{"formula": "PbPu3", "sg": "Pm-3m, #221", "xc": "r2SCAN", "unscreened plasma energy of free electrons [eV]": 2.40, "lowest plasmon [eV]": 11.65, "sunlight absorbed by an opaque piece [%]": 44, "daylight through a 10 nm film [%]": 18, "mean interband ε2 from 800 to 2500 nm": 31}
{"formula": "Zn4Au5Ni", "sg": "P4/mmm, #123", "xc": "r2SCAN", "unscreened plasma energy of free electrons [eV]": 7.60, "least unscreened plasma energy over polarisations [eV]": 7.21, "plasmonic quality −ε1/ε2 at 633 nm": 1.3, "sunlight absorbed by an opaque piece [%]": 22, "daylight through a 10 nm film [%]": 32, "width of hyperbolic range [eV]": 0.00}
{"formula": "Mg4Pd15Cu", "sg": "P4/mmm", "xc": "r2SCAN", "unscreened plasma energy of free electrons [eV]": 5.23, "least unscreened plasma energy over polarisations [eV]": 5.02, "plasmonic quality −ε1/ε2 at 633 nm": 0.49, "sunlight absorbed by an opaque piece [%]": 31, "daylight through a 10 nm film [%]": 26, "width of hyperbolic range [eV]": 0.00}
{"formula": "PtLaSi", "sg": "I41md, #109", "xc": "r2SCAN", "unscreened plasma energy of free electrons [eV]": 3.04, "least unscreened plasma energy over polarisations [eV]": 2.66, "lowest plasmon [eV]": 13.78, "plasmonic quality −ε1/ε2 at 633 nm": 0.28, "sunlight absorbed by an opaque piece [%]": 48, "daylight through a 10 nm film [%]": 44}
{"formula": "Sc2La3Se7", "sg": "C2/m, #12", "xc": "r2SCAN+rVV10", "unscreened plasma energy of free electrons [eV]": 1.77, "least unscreened plasma energy over polarisations [eV]": 0.67, "lowest plasmon [eV]": 16.02, "interband onset [eV]": 0.69, "sunlight absorbed by an opaque piece [%]": 75, "daylight through a 10 nm film [%]": 77}
{"formula": "MgSc6Te2", "sg": "P-62m, #189", "xc": "r2SCAN", "unscreened plasma energy of free electrons [eV]": 2.23, "least unscreened plasma energy over polarisations [eV]": 1.49, "lowest plasmon [eV]": 14.71, "plasmonic quality −ε1/ε2 at 633 nm": 0.12, "sunlight absorbed by an opaque piece [%]": 50, "daylight through a 10 nm film [%]": 37}
{"formula": "SnPt4Ca2Ge3", "sg": "P-4m2, #115", "xc": "r2SCAN", "unscreened plasma energy of free electrons [eV]": 4.87, "least unscreened plasma energy over polarisations [eV]": 2.90, "lowest plasmon [eV]": 14.34, "plasmonic quality −ε1/ε2 at 633 nm": 0.78, "sunlight absorbed by an opaque piece [%]": 36, "daylight through a 10 nm film [%]": 39}
{"formula": "HfSc2P", "sg": "Cmcm, #63", "xc": "r2SCAN", "unscreened plasma energy of free electrons [eV]": 2.72, "least unscreened plasma energy over polarisations [eV]": 1.14, "lowest plasmon [eV]": 17.10, "sunlight absorbed by an opaque piece [%]": 50, "daylight through a 10 nm film [%]": 26, "width of hyperbolic range [eV]": 0.00}
{"formula": "BaIn2Sn2", "sg": "I4/mmm", "xc": "r2SCAN", "unscreened plasma energy of free electrons [eV]": 4.76, "lowest plasmon [eV]": 10.90, "plasmonic quality −ε1/ε2 at 633 nm": 0.02, "sunlight absorbed by an opaque piece [%]": 38, "daylight through a 10 nm film [%]": 16, "width of hyperbolic range [eV]": 0.00}
{"formula": "Ir2Y5Sb", "sg": "I4/mcm, #140", "xc": "r2SCAN", "unscreened plasma energy of free electrons [eV]": 2.30, "least unscreened plasma energy over polarisations [eV]": 2.24, "lowest plasmon [eV]": 13.13, "sunlight absorbed by an opaque piece [%]": 48, "daylight through a 10 nm film [%]": 30, "width of hyperbolic range [eV]": 0.00}
{"formula": "CuBaSb2", "sg": "P4/nmm, #129", "xc": "r2SCAN+rVV10", "unscreened plasma energy of free electrons [eV]": 4.81, "least unscreened plasma energy over polarisations [eV]": 1.07, "lowest plasmon [eV]": 2.24, "width of clear window above plasmon [eV]": 0.00, "sunlight absorbed by an opaque piece [%]": 46, "daylight through a 10 nm film [%]": 61}
{"formula": "Mn4PaGdSi4", "sg": "P4/mmm, #123", "xc": "r2SCAN", "unscreened plasma energy of free electrons [eV]": 2.19, "lowest plasmon [eV]": 16.95, "sunlight absorbed by an opaque piece [%]": 50, "daylight through a 10 nm film [%]": 24, "mean interband ε2 from 800 to 2500 nm": 28}
{"formula": "HfAu4Ga", "sg": "Cmmm", "xc": "r2SCAN", "unscreened plasma energy of free electrons [eV]": 4.52, "least unscreened plasma energy over polarisations [eV]": 3.38, "lowest plasmon [eV]": 11.85, "sunlight absorbed by an opaque piece [%]": 44, "daylight through a 10 nm film [%]": 20, "width of hyperbolic range [eV]": 0.00}
{"formula": "Co2Rh3", "sg": "C2/m", "xc": "r2SCAN", "unscreened plasma energy of free electrons [eV]": 5.38, "least unscreened plasma energy over polarisations [eV]": 4.59, "lowest plasmon [eV]": 22.47, "plasmonic quality −ε1/ε2 at 633 nm": 0.73, "sunlight absorbed by an opaque piece [%]": 24, "daylight through a 10 nm film [%]": 14}
{"formula": "AuCu3Pd2", "sg": "P4/mmm, #123", "xc": "r2SCAN", "unscreened plasma energy of free electrons [eV]": 5.89, "least unscreened plasma energy over polarisations [eV]": 5.83, "plasmonic quality −ε1/ε2 at 633 nm": 0.63, "sunlight absorbed by an opaque piece [%]": 32, "daylight through a 10 nm film [%]": 29, "width of hyperbolic range [eV]": 0.00}
{"formula": "SnZn2La2", "sg": "Cmmm, #65", "xc": "r2SCAN", "unscreened plasma energy of free electrons [eV]": 3.55, "least unscreened plasma energy over polarisations [eV]": 3.46, "lowest plasmon [eV]": 12.54, "plasmonic quality −ε1/ε2 at 633 nm": 0.02, "sunlight absorbed by an opaque piece [%]": 43, "daylight through a 10 nm film [%]": 28}